Simulation summary

Crystal & Symmetry & Case & Functional & Remark & Result \\
\hline
FeNiAl2 & P4/mmm & Au on the Ni site, 1 in 8 & r2SCAN & - & density of states within about 0.4 eV of the Fermi energy 0.496 states/eV per atom \\
TaMoS3Te & Pm & - & r²SCAN+D3(BJ) & - & density of states within about 0.4 eV of the Fermi energy 0.323 states/eV per atom \\
MgScCu4 & F-43m & neutral Sc-on-Mg antisite, 48-atom cell & BEEF-vdW & - & density of states within about 0.4 eV of the Fermi energy 0.566 states/eV per atom \\
Nb5Te4 & I4/m & B on the Te site, 1 in 12 & rev-vdW-DF2 & - & density of states within about 0.4 eV of the Fermi energy 0.588 states/eV per atom \\
ZrGa2-type TiAl2 & - & Pb on the Al site (site 3 of 3), 1 in 24 & PBEsol & - & density of states within about 0.4 eV of the Fermi energy 0.482 states/eV per atom \\
TaMo3 & P4/mmm & neutral vacancy on the Mo sublattice (site 3 of 4), 32-atom cell & BEEF-vdW & - & density of states within about 0.4 eV of the Fermi energy 0.706 states/eV per atom \\
BaRh2GaAs & I4mm & Sn on the Ga site, 1 in 5 & MS0 & - & density of states within about 0.4 eV of the Fermi energy 0.321 states/eV per atom \\
GaAl3N2As2 & P3m1 & Te on the As site (next to 4 Al), 1 in 8 & r2SCAN & - & density of states within about 0.4 eV of the Fermi energy 0.066 states/eV per atom \\
MgZr6N & P-1 & neutral Zr interstitial, 24-atom cell & HSE06 & - & density of states within about 0.4 eV of the Fermi energy 0.711 states/eV per atom \\
YAu3Ga2 & P-1 & neutral Y-on-Au antisite (next to 3 Au, 5 Ga and 2 Y), 24-atom cell & HSE06 & - & density of states within about 0.4 eV of the Fermi energy 0.312 states/eV per atom \\
Zn3Al2Si3N8 & Pm & O on the N site (site 6 of 8), 1 in 16 & r²SCAN+D3(BJ)-ATM & - & density of states within about 0.4 eV of the Fermi energy 0.184 states/eV per atom \\
Ga7Al7O12F2 & P-1 & close pair & PBEsol & - & density of states within about 0.4 eV of the Fermi energy 0.097 states/eV per atom \\
Pt3Pd5 & R-3m & neutral Pt-on-Pd antisite (site 1 of 3), 32-atom cell & r2SCAN & - & density of states within about 0.4 eV of the Fermi energy 1.563 states/eV per atom \\
famatinite (Cu3SbS4) & - & P on the Sb site, 1 in 4 & r²SCAN+SOC & - & density of states within about 0.4 eV of the Fermi energy 0.189 states/eV per atom \\
Nb2In & I4/mmm & neutral In-on-Nb antisite, 27-atom cell & HISS & - & density of states within about 0.4 eV of the Fermi energy 0.479 states/eV per atom \\
trigonal barium silicide & - & neutral H interstitial, 27-atom cell & OFR2 & doubtful & density of states within about 0.4 eV of the Fermi energy 0.268 states/eV per atom \\
Au14AgAl & P4/mmm & neutral vacancy on the Au sublattice (site 4 of 5), 32-atom cell & MS2 & - & density of states within about 0.4 eV of the Fermi energy 0.306 states/eV per atom \\
TiMoGe4 & C2/m & - & r2SCAN & - & density of states within about 0.4 eV of the Fermi energy 0.359 states/eV per atom \\
Pt8Te7Se & R3m & - & rev-vdW-DF2 & - & density of states within about 0.4 eV of the Fermi energy 0.482 states/eV per atom; enthalpy of mixing ΔH_mix from the R-3m end members PtTe and PtSe 1.703 meV atom⁻¹ \\
Sr3SbO6 & R-3 & Ta substituting for Sr (site 1 of 2), 1 in 12 & r2SCAN & - & density of states within about 0.4 eV of the Fermi energy 0.436 states/eV per atom \\
Mo3VSe3Te5 & P3m1 & Al on the Mo site (site 2 of 3), 1 in 9 & r²SCAN+rVV10 & - & density of states within about 0.4 eV of the Fermi energy 0.282 states/eV per atom; spin polarization around the Fermi energy 1.66 %; net magnetic moment of the simulation cell (spin only) 5.329 μ_B; maximum site-projected spin moment 1.166 μ_B \\
Zr5Sb3 & P63/mcm & neutral Sb self-interstitial, 48-atom cell & r²SCAN+rVV10 & - & density of states within about 0.4 eV of the Fermi energy 0.700 states/eV per atom \\
NaBi2 & Fd-3m & K on the Na site, 12.5% K & r²SCAN+D3(BJ) & doubtful & density of states within about 0.4 eV of the Fermi energy 0.263 states/eV per atom \\
C14 MgIr2 & - & neutral Mg-on-Ir antisite (6-fold site), 36-atom cell & HSE06 & - & density of states within about 0.4 eV of the Fermi energy 0.499 states/eV per atom \\
keithconnite (Pd20Te7) & - & Mo on the Pd site (site 1 of 4), 1 in 20 & LDA & - & density of states within about 0.4 eV of the Fermi energy 0.529 states/eV per atom \\
SrNiCuZn & R3m & Mn on the Ni site, 1 in 8 & r2SCAN & - & density of states within about 0.4 eV of the Fermi energy 0.481 states/eV per atom; spin polarization around the Fermi energy -2.68 %; net magnetic moment of the simulation cell (spin only) 4.055 μ_B; maximum site-projected spin moment 3.983 μ_B \\
HfZrTaS6 & P3m1 & Nb on the Ta site, 1 in 4 & rVV10 & - & density of states within about 0.4 eV of the Fermi energy 0.294 states/eV per atom \\
NiAgAl3 & R3m & neutral vacancy on the Ni sublattice, 35-atom cell & HISS & - & density of states within about 0.4 eV of the Fermi energy 0.331 states/eV per atom \\
PtPd12Bi3 & P4/mmm & neutral Pt-on-Bi antisite (site 2 of 2), 32-atom cell & r²SCAN+SOC & - & density of states within about 0.4 eV of the Fermi energy 0.851 states/eV per atom \\
TiNb2Ru6Al3 & Immm & - & HSE12s & - & density of states within about 0.4 eV of the Fermi energy 0.368 states/eV per atom \\
Au3In4Sb2 & P3m1 & - & BEEF-vdW & doubtful & density of states within about 0.4 eV of the Fermi energy 0.358 states/eV per atom \\
SrAu2Ge2 & Fmmm & - & PBEsol & - & density of states within about 0.4 eV of the Fermi energy 0.327 states/eV per atom \\